transition-state theory on r2SCAN+rVV10 predicts that 3-hexyne adsorbed on amorphous Si3N4 with 4.3 NH2 and 4.3 NH per nm² (1.16 nm² cell) (remark: not checked against measurements; one patch of a glass that a learned potential made; the slab has a lower form) has an Arrhenius parameter Ea of molecular desorption at 250 °C of 0.64 eV, a log10 A (s⁻¹), molecular desorption, 250 °C of 16.9, a log10[k_des,mol (s⁻¹)] at 150 °C of 9.3, a log10[k_des,mol (s⁻¹)] at 250 °C of 10.7, a log10[k_des,mol (s⁻¹)] at 350 °C of 11.7 and a log10[k_des,mol (s⁻¹)] at 450 °C of 12.4.
transition-state theory on HSE06-D3(BJ)//r2SCAN+rVV10 predicts that bis(ethylbenzene)molybdenum adsorbed on a full inhibitor layer of (dimethylamino)trimethylsilane (bound by SiMe3(NMe2) + H* → SiC3H9* + C2H7N; 2.8 per nm²), less one molecule per cell, on amorphous SiO2 with 4.1 OH per nm² (1.45 nm² cell) (remark: not checked against measurements; one patch of a glass that a learned potential made; the slab has a lower form; with estimated vibrations) has an Arrhenius parameter Ea of molecular desorption at 250 °C of 0.83 eV, a log10[k_des,mol (s⁻¹)] at 150 °C of 8.6, a log10[k_des,mol (s⁻¹)] at 250 °C of 10.5 and a log10[k_des,mol (s⁻¹)] at 350 °C of 11.7.
transition-state theory on optB88-vdW//r2SCAN+rVV10 gives tetrakis(dimethylamido)hafnium adsorbed on a full inhibitor layer of pyrrole (bound by pyrrole → C4H4N* + ½ H2; 4.7 per nm²), less one molecule per cell, on clean (110) facet of W (1.48 nm² cell) (remark: not checked against measurements; with estimated vibrations) an Arrhenius parameter Ea of molecular desorption at 250 °C of 1.21 eV, a log10[k_des,mol (s⁻¹)] at 150 °C of 4.7, a log10[k_des,mol (s⁻¹)] at 250 °C of 7.5 and a log10[k_des,mol (s⁻¹)] at 350 °C of 9.3.
transition-state theory on optB88-vdW//r2SCAN+rVV10 predicts that HfCl4 adsorbed on a full inhibitor layer of trimethoxy(propyl)silane (bound by Si(nPr)(OMe)3 + H* → SiC5H13O2* + CH4O; 1.8 per nm²) on O-covered TiN(111) (1 ML O in the sites the next N layer would occupy), 1/3 of the O carrying H (1.62 nm² cell) (remark: not checked against measurements; with estimated vibrations) has an Arrhenius parameter Ea of molecular desorption at 250 °C of 0.65 eV, a log10[k_des,mol (s⁻¹)] at 150 °C of 8.7, a log10[k_des,mol (s⁻¹)] at 250 °C of 10.2 and a log10[k_des,mol (s⁻¹)] at 350 °C of 11.2.
transition-state theory on r2SCAN+rVV10 predicts that (1,3-cyclohexadiene)(p-cymene)ruthenium adsorbed on a full inhibitor layer of (dimethylamino)trimethylsilane (bound by SiMe3(NMe2) → SiC5H14N* + ½ H2; 1.9 per nm²), less one molecule per cell, on bare Ru(0001) (1.57 nm² cell) (remark: not checked against measurements; with estimated vibrations) has an Arrhenius parameter Ea of molecular desorption at 250 °C of 2.33 eV, a log10 A (s⁻¹), molecular desorption, 250 °C of 19.7, a log10[k_des,mol (s⁻¹)] at 150 °C of -8.1, a log10[k_des,mol (s⁻¹)] at 250 °C of -2.7 and a log10[k_des,mol (s⁻¹)] at 350 °C of 0.9.
transition-state theory on ωB97M-V//r2SCAN+rVV10 gives pivalic acid adsorbed on amorphous HfO2 with 6.7 OH per nm² (1.19 nm² cell) (remark: not checked against measurements; one patch of a glass that a learned potential made) an Arrhenius parameter Ea of molecular desorption at 250 °C of 1.51 eV, a log10[k_des,mol (s⁻¹)] at 150 °C of 0.1, a log10[k_des,mol (s⁻¹)] at 250 °C of 3.6, a log10[k_des,mol (s⁻¹)] at 350 °C of 5.9 and a log10[k_des,mol (s⁻¹)] at 450 °C of 7.6.
transition-state theory on HSE06-D3(BJ)//r2SCAN+rVV10 predicts that tricarbonyl(trimethylenemethane)ruthenium adsorbed on AlN(0001), with NH2 on three in four of the top Al atoms and NH3 on the rest (1.00 nm² cell) (remark: not checked against measurements; the polar slab has an unscreened field) has an Arrhenius parameter Ea of molecular desorption at 250 °C of 0.43 eV, a log10[k_des,mol (s⁻¹)] at 150 °C of 11.8 and a log10[k_des,mol (s⁻¹)] at 250 °C of 12.8.
transition-state theory on HSE06-D3(BJ)//r2SCAN+rVV10 gives SnCl4 adsorbed on amorphous Si2N2O with 1.7 NH2, 3.4 OH and 3.4 NH per nm² (1.18 nm² cell) (remark: not checked against measurements; one patch of a glass that a learned potential made; the slab has a lower form) an Arrhenius parameter Ea of molecular desorption at 250 °C of 1.23 eV, a log10[k_des,mol (s⁻¹)] at 150 °C of 3.6, a log10[k_des,mol (s⁻¹)] at 250 °C of 6.5, a log10[k_des,mol (s⁻¹)] at 350 °C of 8.4 and a log10[k_des,mol (s⁻¹)] at 450 °C of 9.7.
transition-state theory on HSE06-D3(BJ)//r2SCAN+rVV10 predicts that bis(cyclopentadienyl)dimethylhafnium adsorbed on amorphous Ta2O5 with 4.7 OH per nm² (1.27 nm² cell) (remark: not checked against measurements; one patch of a glass that a learned potential made; the slab has a lower form) has an Arrhenius parameter Ea of molecular desorption at 250 °C of 1.45 eV, a log10[k_des,mol (s⁻¹)] at 150 °C of 1.4, a log10[k_des,mol (s⁻¹)] at 250 °C of 4.7, a log10[k_des,mol (s⁻¹)] at 350 °C of 7.0 and a log10[k_des,mol (s⁻¹)] at 450 °C of 8.5.
transition-state theory on rev-vdW-DF2//r2SCAN+rVV10 predicts that HfCl4 adsorbed on a full inhibitor layer of bis(dimethylamino)dimethylsilane (bound by SiMe2(NMe2)2 + 2 H* → SiC4H13N* + C2H7N; 2.0 per nm²) on native oxide of tungsten, modeled as amorphous WO3 with 4.1 OH per nm² (1.46 nm² cell) (remark: not checked against measurements; one patch of a glass that a learned potential made; other bonds change too; with estimated vibrations) has an Arrhenius parameter Ea of molecular desorption at 250 °C of 1.10 eV, a log10[k_des,mol (s⁻¹)] at 150 °C of 4.7, a log10[k_des,mol (s⁻¹)] at 250 °C of 7.2 and a log10[k_des,mol (s⁻¹)] at 350 °C of 8.9.
transition-state theory on optB88-vdW//r2SCAN+rVV10 predicts that Mo(CO)6 adsorbed on a full inhibitor layer of 1,3-dimethylimidazol-2-ylidene (bound by IMe → C5H7N2* + ½ H2; 2.6 per nm²) on clean (110) facet of Mo (1.54 nm² cell) (remark: not checked against measurements; the adsorbed precursor has a lower state, perhaps behind a barrier; with estimated vibrations) has an Arrhenius parameter Ea of molecular desorption at 250 °C of 0.57 eV, a log10[k_des,mol (s⁻¹)] at 150 °C of 9.6, a log10[k_des,mol (s⁻¹)] at 250 °C of 10.9 and a log10[k_des,mol (s⁻¹)] at 350 °C of 11.8.
transition-state theory on rev-vdW-DF2//r2SCAN+rVV10 gives MoCl5 adsorbed on amorphous-like RuO2 layer on Ru(0001) with 3.8 surface OH per nm² (modelling Ru's native oxide) (1.57 nm² cell) (remark: not checked against measurements; includes a change of the surface's moments; includes a rearrangement of the surface; its electronic state is in doubt; one patch of a glass that a learned potential made) an Arrhenius parameter Ea of molecular desorption at 250 °C of 2.06 eV, a log10[k_des,mol (s⁻¹)] at 150 °C of -6.2, a log10[k_des,mol (s⁻¹)] at 250 °C of -1.5, a log10[k_des,mol (s⁻¹)] at 350 °C of 1.7 and a log10[k_des,mol (s⁻¹)] at 450 °C of 4.0.
transition-state theory on r2SCAN+rVV10 gives tricarbonyl(cycloheptatriene)molybdenum adsorbed on clean (111) facet of Cu (0.88 nm² cell) (remark: the adsorbed molecule has a nearly broken bond) an Arrhenius parameter Ea of molecular desorption at 250 °C of 1.41 eV, a log10 A (s⁻¹), molecular desorption, 250 °C of 18.4, a log10[k_des,mol (s⁻¹)] at 150 °C of 1.6, a log10[k_des,mol (s⁻¹)] at 250 °C of 4.9, a log10[k_des,mol (s⁻¹)] at 350 °C of 7.0 and a log10[k_des,mol (s⁻¹)] at 450 °C of 8.5.
transition-state theory on optB88-vdW//r2SCAN+rVV10 predicts that MoCl5 adsorbed on a full inhibitor layer of (dimethylamino)trimethylsilane (bound by SiMe3(NMe2) + H* → SiC3H9* + C2H7N; 3.0 per nm²), less one molecule per cell, on hydroxylated m-ZrO2(-111) slab carrying 4.5 bridging OH per nm² (1.33 nm² cell) (remark: not checked against measurements; with estimated vibrations) has an Arrhenius parameter Ea of molecular desorption at 400 °C of 1.85 eV, a log10[k_des,mol (s⁻¹)] at 250 °C of -0.1, a log10[k_des,mol (s⁻¹)] at 400 °C of 3.9 and a log10[k_des,mol (s⁻¹)] at 550 °C of 6.4.
transition-state theory on ωB97M-V//r2SCAN+rVV10 gives HfCl4 adsorbed on a full inhibitor layer of (dimethylamino)trimethylsilane (bound by SiMe3(NMe2) → SiC4H12N* + CH3*; 0.9 per nm²) on pristine amorphous Al2O3 (1.11 nm² cell) (remark: not checked against measurements; one patch of a glass that a learned potential made; with estimated vibrations) an Arrhenius parameter Ea of molecular desorption at 250 °C of 2.70 eV, a log10[k_des,mol (s⁻¹)] at 150 °C of -13.5, a log10[k_des,mol (s⁻¹)] at 250 °C of -7.4 and a log10[k_des,mol (s⁻¹)] at 350 °C of -3.2.
transition-state theory on r2SCAN+rVV10 predicts that (1-ethyl-1,4-cyclohexadiene)(ethylbenzene)ruthenium adsorbed on amorphous TiO2 with 4.1 OH per nm² (1.46 nm² cell) (remark: not checked against measurements; crowded by its periodic images; one patch of a glass that a learned potential made) has an Arrhenius parameter Ea of molecular desorption at 250 °C of 1.29 eV, a log10 A (s⁻¹), molecular desorption, 250 °C of 18.3, a log10[k_des,mol (s⁻¹)] at 150 °C of 2.9, a log10[k_des,mol (s⁻¹)] at 250 °C of 5.9, a log10[k_des,mol (s⁻¹)] at 350 °C of 7.8 and a log10[k_des,mol (s⁻¹)] at 450 °C of 9.2.
transition-state theory on r2SCAN+rVV10 gives tetrakis(dimethylamido)hafnium adsorbed on a full inhibitor layer of aniline (bound by aniline + OH* → C6H6N* + H2O; 4.2 per nm²), less one molecule per cell, on Cu2O(100) with 5.6 bridging OH per nm² (a model of copper's native oxide) (1.43 nm² cell) (remark: not checked against measurements; with estimated vibrations) an Arrhenius parameter Ea of molecular desorption at 250 °C of 0.81 eV, a log10 A (s⁻¹), molecular desorption, 250 °C of 19.1, a log10[k_des,mol (s⁻¹)] at 150 °C of 9.4, a log10[k_des,mol (s⁻¹)] at 250 °C of 11.3 and a log10[k_des,mol (s⁻¹)] at 350 °C of 12.5.
transition-state theory on optB88-vdW//r2SCAN+rVV10 gives aniline adsorbed on bare NiAl(110) (0.92 nm² cell) (remark: not checked against measurements) an Arrhenius parameter Ea of molecular desorption at 250 °C of 0.95 eV, a log10[k_des,mol (s⁻¹)] at 150 °C of 6.1, a log10[k_des,mol (s⁻¹)] at 250 °C of 8.3, a log10[k_des,mol (s⁻¹)] at 350 °C of 9.8 and a log10[k_des,mol (s⁻¹)] at 450 °C of 10.8.